Calculated properties

According to DFT-r2SCAN, an O-vacancy center near the dielectric/semiconductor interface of HfO2/SiO2/s-Si0.75Ge0.25(001) (strained to Si) (0.3 Å into the Si0.75Ge0.25 from interface 1, the upper (001) face of Si0.75Ge0.25 against SiO2, total charge 0, reaction: Si-Si + H2 → Si-H + H-Si) (remark: one path at one site in one model; only H's modes are counted; not checked against measurements) has a zero-point correction to the forward barrier (with hydrogen) of -0.041 eV, a zero-point correction to the forward barrier (with deuterium) of -0.029 eV, a zero-point correction to the reverse barrier (with hydrogen) of -0.095 eV, a zero-point correction to the reverse barrier (with deuterium) of -0.067 eV, a zero-point correction to the reaction energy (with hydrogen) of 0.054 eV and a zero-point correction to the reaction energy (with deuterium) of 0.038 eV.
According to DFT-r2SCAN, an AsGaIn≡As• centre near the interface of Al2O3 on As-terminated In0.5Ga0.5As(001) (1.3 Å into the In0.5Ga0.5As from interface 1, the upper As-terminated (001) face of In0.5Ga0.5As against Al2O3, total charge -1, reaction: As-H → bare As + H in a nearby bond) (remark: one path at one site in one model; the bonds that change differ from those named; an end point may not be fully relaxed; may include a change elsewhere in the stack; more than one step, with one saddle converged; the path dips below its end; only H's modes are counted; not checked against measurements) has a zero-point correction to the forward barrier (with hydrogen) of -0.033 eV, a zero-point correction to the forward barrier (with deuterium) of -0.024 eV, a zero-point correction to the reverse barrier (with hydrogen) of -0.024 eV, a zero-point correction to the reverse barrier (with deuterium) of -0.017 eV, a zero-point correction to the reaction energy (with hydrogen) of -0.010 eV and a zero-point correction to the reaction energy (with deuterium) of -0.007 eV.
At the r2SCAN+rVV10 level, a pristine Al-Sn bond near the interface of non-crystalline Al2O3 on SnO(001) (0.7 Å into the SnO from interface 1, total charge 0, reaction: Al-Sn + HF → Al-F + H-Sn) (remark: one path at one site in one model; may include a change elsewhere in the stack; more than one step, with one saddle converged; the end differs between HSE06 and r2SCAN; only H's modes are counted, with one too many at the saddle; not checked against measurements) shows a zero-point correction to the forward barrier (with hydrogen) of -0.118 eV, a zero-point correction to the forward barrier (with deuterium) of -0.083 eV, a zero-point correction to the reverse barrier (with hydrogen) of -0.026 eV, a zero-point correction to the reverse barrier (with deuterium) of -0.018 eV, a zero-point correction to the reaction energy (with hydrogen) of -0.092 eV and a zero-point correction to the reaction energy (with deuterium) of -0.065 eV.
At the r2SCAN+rVV10 level, V_O near the a-SiO2/1L-MoS2 interface (8.0 Å into the amorphous SiO2 from interface 1, total charge 0, reaction: Si-Si + H2O → Si-OH + H-Si) (remark: one path at one site in one model; may include a change elsewhere in the stack; only H's modes are counted, with one too many at the saddle; not checked against measurements) shows a zero-point correction to the forward barrier (with hydrogen) of -0.056 eV, a zero-point correction to the forward barrier (with deuterium) of -0.039 eV, a zero-point correction to the reverse barrier (with hydrogen) of 0.014 eV, a zero-point correction to the reverse barrier (with deuterium) of 0.010 eV, a zero-point correction to the reaction energy (with hydrogen) of -0.069 eV and a zero-point correction to the reaction energy (with deuterium) of -0.049 eV.
According to DFT-r2SCAN, a threefold-coordinated Ga atom with one dangling bond and three N neighbours, near the interface between SiO2 and the polar faces of GaN (0.7 Å into the GaN from interface 1, the Ga face, (0001), of GaN against SiO2, total charge 0, reaction: among the atoms of Ga-F + H2O, a step that breaks Ga-O, Ga-F and O-H and forms Ga-O, Ga-O and F-H) (remark: one path at one site in one model; a more direct path may be much lower; an end point may not be fully relaxed; may include a change elsewhere in the stack; the path dips below its end; only H's modes are counted, with one too many at the saddle; not checked against measurements) has a zero-point correction to the forward barrier (with hydrogen) of -0.063 eV, a zero-point correction to the forward barrier (with deuterium) of -0.044 eV, a zero-point correction to the reverse barrier (with hydrogen) of -0.004 eV, a zero-point correction to the reverse barrier (with deuterium) of -0.003 eV, a zero-point correction to the reaction energy (with hydrogen) of -0.059 eV and a zero-point correction to the reaction energy (with deuterium) of -0.042 eV.
According to DFT-r2SCAN, an As dangling bond (backed by three Ga) near the interface of HfO2 on GaAs(110) (1.2 Å into the GaAs from interface 2, the lower (110) face of GaAs against HfO2, total charge 0, reaction: As-H → bare As + H in a nearby bond) (remark: one path at one site in one model; the bonds that change differ from those named; only H's modes are counted; not checked against measurements) has a zero-point correction to the forward barrier (with hydrogen) of -0.107 eV, a zero-point correction to the forward barrier (with deuterium) of -0.075 eV, a zero-point correction to the reverse barrier (with hydrogen) of -0.104 eV, a zero-point correction to the reverse barrier (with deuterium) of -0.074 eV, a zero-point correction to the reaction energy (with hydrogen) of -0.003 eV and a zero-point correction to the reaction energy (with deuterium) of -0.002 eV.
According to DFT-r2SCAN, a Si dangling bond (backed by three Si, a model of the Pb1 centre) near the interface of Si(001)/Si4O5N2 interface (1.0 Å into the Si from interface 2, total charge +1, reaction: Si-H → H in one of that atom's back bonds) (remark: one path at one site in one model; the bonds that change differ from those named; only H's modes are counted, with one too many at the saddle; the same calculation in HSE06 missed its lab check) has a zero-point correction to the forward barrier (with hydrogen) of -0.035 eV, a zero-point correction to the forward barrier (with deuterium) of -0.025 eV, a zero-point correction to the reverse barrier (with hydrogen) of -0.043 eV, a zero-point correction to the reverse barrier (with deuterium) of -0.030 eV, a zero-point correction to the reaction energy (with hydrogen) of 0.008 eV and a zero-point correction to the reaction energy (with deuterium) of 0.005 eV.
At the DFT-r2SCAN level, a normal Si–O bond near the interface of SiO2 on Si0.75Ge0.25(001) with its lattice strained to that of Si (0.6 Å into the Si0.75Ge0.25 from interface 1, total charge 0, reaction: Si-O + HF → Si-F + H-O) (remark: one path at one site in one model; only H's modes are counted, with one too many at the saddle; not checked against measurements) shows a zero-point correction to the forward barrier (with hydrogen) of -0.040 eV, a zero-point correction to the forward barrier (with deuterium) of -0.028 eV, a zero-point correction to the reverse barrier (with hydrogen) of -0.052 eV, a zero-point correction to the reverse barrier (with deuterium) of -0.037 eV, a zero-point correction to the reaction energy (with hydrogen) of 0.012 eV and a zero-point correction to the reaction energy (with deuterium) of 0.009 eV.
At the DFT-r2SCAN level, a regular O atom near the interface of HfO2 on Si(001) (0.1 Å into the amorphous HfO2 from interface 2, the lower (001) face of Si against HfO2, total charge +1, reaction: H in a bond of the channel → H on the interface's O) (remark: one path at one site in one model; an end point may not be fully relaxed; more than one step, with one saddle converged; the path dips below its end; only H's modes are counted; not checked against measurements) shows a zero-point correction to the forward barrier (with hydrogen) of -0.095 eV, a zero-point correction to the forward barrier (with deuterium) of -0.067 eV, a zero-point correction to the reverse barrier (with hydrogen) of -0.201 eV, a zero-point correction to the reverse barrier (with deuterium) of -0.142 eV, a zero-point correction to the reaction energy (with hydrogen) of 0.107 eV and a zero-point correction to the reaction energy (with deuterium) of 0.075 eV.
According to DFT-r2SCAN, oxygen vacancy (V_O) close to the interface between amorphous Al2O3 and amorphous SiO2 (6.1 Å into the amorphous SiO2 from interface 1, total charge 0, reaction: among the atoms of Si-Si + a free H atom, a step that forms Si-H) (remark: one path at one site in one model; a more direct path may be much lower; may include a change elsewhere in the stack; the start is hardly a minimum; only H's modes are counted; not checked against measurements) has a zero-point correction to the forward barrier (with hydrogen) of 0.009 eV, a zero-point correction to the forward barrier (with deuterium) of 0.006 eV, a zero-point correction to the reverse barrier (with hydrogen) of -0.206 eV, a zero-point correction to the reverse barrier (with deuterium) of -0.146 eV, a zero-point correction to the reaction energy (with hydrogen) of 0.215 eV and a zero-point correction to the reaction energy (with deuterium) of 0.152 eV.
At the r2SCAN+rVV10 level, V_O near the a-HfO2/1L-WSe2 interface (3.2 Å into the amorphous HfO2 from interface 1, total charge 0, reaction: the O vacancy + H2 → 2 H on its cations) (remark: one path at one site in one model; may include a change elsewhere in the stack; more than one step, with one saddle converged; only H's modes are counted; not checked against measurements) shows a zero-point correction to the forward barrier (with hydrogen) of -0.101 eV, a zero-point correction to the forward barrier (with deuterium) of -0.071 eV, a zero-point correction to the reverse barrier (with hydrogen) of -0.061 eV, a zero-point correction to the reverse barrier (with deuterium) of -0.043 eV, a zero-point correction to the reaction energy (with hydrogen) of -0.040 eV and a zero-point correction to the reaction energy (with deuterium) of -0.029 eV.
According to DFT-r2SCAN, an unsaturated bond on a Ge atom bonded to three O atoms, close to the interface of GeO2 on Ge(001) (3.7 Å into the amorphous GeO2 from interface 2, total charge 0, reaction: Ge• + H2O → Ge-OH + H) (remark: one path at one site in one model; the released atom ends up bonded, not free; the reactants have a lower arrangement; only H's modes are counted; not checked against measurements) has a zero-point correction to the forward barrier (with hydrogen) of -0.187 eV, a zero-point correction to the forward barrier (with deuterium) of -0.132 eV, a zero-point correction to the reverse barrier (with hydrogen) of -0.086 eV, a zero-point correction to the reverse barrier (with deuterium) of -0.061 eV, a zero-point correction to the reaction energy (with hydrogen) of -0.102 eV and a zero-point correction to the reaction energy (with deuterium) of -0.072 eV.
According to DFT-r2SCAN, V_O near the Al2O3/GaN(0001) interface (2.9 Å into the amorphous Al2O3 from interface 2, the N face, (000-1), of GaN against Al2O3, total charge +1, reaction: H in the O vacancy → the vacancy + H on a nearby anion) (remark: one path at one site in one model; the products have a lower arrangement; only H's modes are counted; not checked against measurements) has a zero-point correction to the forward barrier (with hydrogen) of -0.082 eV, a zero-point correction to the forward barrier (with deuterium) of -0.058 eV, a zero-point correction to the reverse barrier (with hydrogen) of -0.147 eV, a zero-point correction to the reverse barrier (with deuterium) of -0.104 eV, a zero-point correction to the reaction energy (with hydrogen) of 0.066 eV and a zero-point correction to the reaction energy (with deuterium) of 0.047 eV.
At the DFT-r2SCAN level, an In dangling bond with two As and two O back-bonds close to the interface between Al2O3 and the In-terminated InAs(001) surface (1.0 Å into the InAs from interface 1, the upper cation-terminated (001) face of InAs against Al2O3, total charge +1, reaction: In-H + H on an anion → bare In + H2) (remark: one path at one site in one model; may include a change elsewhere in the stack; the reactants have a lower arrangement; only H's modes are counted, with one too many at the saddle; not checked against measurements) shows a zero-point correction to the forward barrier (with hydrogen) of -0.036 eV, a zero-point correction to the forward barrier (with deuterium) of -0.025 eV, a zero-point correction to the reverse barrier (with hydrogen) of 0.088 eV, a zero-point correction to the reverse barrier (with deuterium) of 0.062 eV, a zero-point correction to the reaction energy (with hydrogen) of -0.124 eV and a zero-point correction to the reaction energy (with deuterium) of -0.087 eV.
According to DFT-r2SCAN, a trivalent silicon defect bonded to three oxygen atoms near the SiO2/Si(001) interface in model 2 (2.6 Å into the amorphous SiO2 from interface 1, total charge 0, reaction: Si-F + H2O → Si-OH + HF) (remark: one path at one site in one model; only H's modes are counted; not checked against measurements) has a zero-point correction to the forward barrier (with hydrogen) of -0.128 eV, a zero-point correction to the forward barrier (with deuterium) of -0.090 eV, a zero-point correction to the reverse barrier (with hydrogen) of -0.112 eV, a zero-point correction to the reverse barrier (with deuterium) of -0.079 eV, a zero-point correction to the reaction energy (with hydrogen) of -0.016 eV and a zero-point correction to the reaction energy (with deuterium) of -0.011 eV.
At the rev-vdW-DF2 level, Ru(acac)2(CO)2* -> Ru(acac)2(CO)* + CO* on Ru(0001), Si precoverage 12.6 per nm² (1.59 nm² cell, acac: acetylacetonate) (remark: the layer has a lower arrangement that the search missed; the search may have missed a lower arrangement of the layer; DFT didn't follow the whole path) shows a zero-point correction to the forward barrier of -0.04 eV.